Calculated properties

5-layer stack of WSe2 in AbA BcB CbC BaB AcA stacking, stacking sequence read from the bottom up, capital letters denote anions
functional: rev-vdW-DF2
remark: not checked against measurements
site-averaged electrostatic potential difference φ_2 − φ_1 (layers indexed bottom to top): -41.9 mV
site-averaged electrostatic potential difference φ_3 − φ_2 (layers indexed bottom to top): -1.5 mV
site-averaged electrostatic potential difference φ_4 − φ_3 (layers indexed bottom to top): -52.5 mV
site-averaged electrostatic potential difference φ_5 − φ_4 (layers indexed bottom to top): -62.0 mV

a 5-layer stack of BN in Ab Bc Cb Bc Ca stacking, sites lettered from the bottom, anions in capitals
functional: rev-vdW-DF2 with spin-orbit coupling
remark: not checked against measurements
site-averaged electrostatic potential difference φ_2 − φ_1 (layers indexed bottom to top): 161.0 mV
site-averaged electrostatic potential difference φ_3 − φ_2 (layers indexed bottom to top): 5.9 mV
site-averaged electrostatic potential difference φ_4 − φ_3 (layers indexed bottom to top): 0.8 mV
site-averaged electrostatic potential difference φ_5 − φ_4 (layers indexed bottom to top): 104.8 mV

a 5-layer stack of WS2 in AbA CaC BcB AbA BaB stacking, sites lettered from the bottom, anions in capitals
functional: rev-vdW-DF2
remark: not checked against measurements
site-averaged electrostatic potential difference φ_2 − φ_1 (layers indexed bottom to top): 68.8 mV
site-averaged electrostatic potential difference φ_3 − φ_2 (layers indexed bottom to top): 61.2 mV
site-averaged electrostatic potential difference φ_4 − φ_3 (layers indexed bottom to top): 60.5 mV
site-averaged electrostatic potential difference φ_5 − φ_4 (layers indexed bottom to top): -8.3 mV

a 3-layer stack of MoS2 in AbA BcB AbA stacking, sites lettered from the bottom, anions in capitals
functional: r2SCAN+rVV10
remark: not checked against measurements
site-averaged electrostatic potential difference φ_2 − φ_1 (layers indexed bottom to top): -45.8 mV
2D electron density gained by layer 2 from layer 1 beneath it: 1.69 ×10¹² cm⁻²
site-averaged electrostatic potential difference φ_3 − φ_2 (layers indexed bottom to top): 45.8 mV
2D electron density gained by layer 3 from layer 2 beneath it: -1.69 ×10¹² cm⁻²